compound; system; method; remark; initial-state O 1s core-level shift (CLS) from the mean O binding energy in the defect-free film [eV]; initial-state ΔBE(O 1s) vs. the same atom without the defect [eV]
amorphous In-Ga-Zn oxide (In:Ga:Zn = 4:2:3); "O atom (bonded to 2 Ga and 1 Zn; to 1 In, 2 Ga and 1 Zn without the defect; 2.19 Å from the defect) at an O vacancy (charge +2; the missing O was bonded to 1 In, 2 Ga and 1 Zn; nearest metals In at 2.2 Å, Ga at 2.2 Å, Ga at 2.4 Å, Zn at 3.1 Å and Ga at 3.2 Å)"; r2SCAN; "not checked against measurements; a learned potential made the glass; the structure isn't a minimum in HSE06; without the cell's charged background, about 0.2 eV higher per unit of positive charge; with the core hole its sign may differ"; 0.56; 0.41
amorphous In-Ga-Zn oxide (In:Ga:Zn = 1:3:6); "O atom (bonded to 2 Ga and 1 Zn; 2.92 Å from the defect) at an O vacancy (charge +2; the missing O was bonded to 1 Ga and 2 Zn; nearest metals Ga at 1.8 Å, Zn at 2.6 Å, Zn at 3.0 Å, Zn at 3.3 Å and Zn at 3.5 Å)"; r2SCAN; "not checked against measurements; a learned potential made the glass; includes a lasting rearrangement of the glass; without the cell's charged background, about 0.2 eV higher per unit of positive charge; with the core hole its sign may differ"; 0.44; 0.40